| Crystal | System | Functional | Remark | Result |
|---|---|---|---|---|
| bare copper(111) | reaction [C4H9S]* + Ru(acac)2(CO)2 → acac* + [C4H9S]Ru(acac)(CO)2 (Ru(acac)2(CO)2 = bis(acetylacetonato)dicarbonylruthenium) at a full inhibitor layer of butanethiol (bound by BuSH → C4H9S* + ½ H2; 6.1 per nm²), less one molecule per cell,, 1.48 nm² cell | optB88-vdW//r2SCAN+rVV10 | not checked against measurements; a lower path may exist; a surface atom is drawn up, over an unknown barrier; an inhibitor lifts off the surface, over an unknown barrier; from a constrained structure, not a true saddle | apparent barrier (transition state vs. separated reactants) 3.03 eV; reaction barrier from the adsorbed state 4.24 eV |
| HfO2 (amorphous, 6.7 surface F per nm²) | reaction [C4H9S]* + Ru(tmm)(CO)3 → [C4H9S]Ru(tmm)(CO)2* + CO (Ru(tmm)(CO)3 = tricarbonyl(trimethylenemethane)ruthenium) at a full inhibitor layer of butanethiol (bound by BuSH + F* → C4H9S* + HF; 4.2 per nm²), 1.19 nm² cell | ωB97M-V//r2SCAN+rVV10 | not checked against measurements; an unconfirmed saddle; one patch of a glass that a learned potential made; the slab has a lower form | apparent barrier (transition state vs. separated reactants) 1.37 eV; reaction barrier from the adsorbed state 2.13 eV |
| TiN (100), bare | reaction [C3H4F3S]* + MoCl5 → Cl* + [C3H4F3S]MoCl4 at a full inhibitor layer of CF3C2H4SH (bound by CF3C2H4SH → C3H4SF3* + ½ H2; 5.6 per nm²), 1.78 nm² cell | rev-vdW-DF2//r2SCAN+rVV10 | not checked against measurements; the top may be a constrained point on the way into the layer | apparent barrier (transition state vs. separated reactants) 3.89 eV |
| bare tungsten(110) | reaction HfCp2Cl2 → Hf(C5H5)2Cl* + Cl* (HfCp2Cl2 = dichlorobis(cyclopentadienyl)hafnium) at a full inhibitor layer of butanethiol (bound by BuSH → C4H9S* + ½ H2; 6.1 per nm²), less one molecule per cell,, 1.48 nm² cell | optB88-vdW//r2SCAN+rVV10 | not checked against measurements; from a constrained structure, not a true saddle; its electronic state is in doubt; the reference layer relaxed to a lower form | apparent barrier (transition state vs. separated reactants) 0.79 eV; reaction barrier from the adsorbed state 1.63 eV |
| ruthenium (0001) surface with an ordered (2×2) oxygen adlayer in hcp hollows at 1/4 monolayer coverage | reaction Ru(EtCp)2 → C14H17Ru* + H* (by C-H scission, on the surface's metal atoms; Ru(EtCp)2 = bis(ethylcyclopentadienyl)ruthenium) at a full inhibitor layer of aniline (bound by aniline → C6H6N* + ½ H2; 4.0 per nm²), 1.76 nm² cell | r2SCAN+rVV10 | not checked against measurements | apparent barrier (transition state vs. separated reactants) 1.33 eV; reaction barrier from the adsorbed state 2.05 eV; increase in TS energy caused by the inhibitor, relative to the uninhibited surface, each at its best site 2.43 eV; energy change of reaction from isolated reactants to adsorbed products 0.70 eV |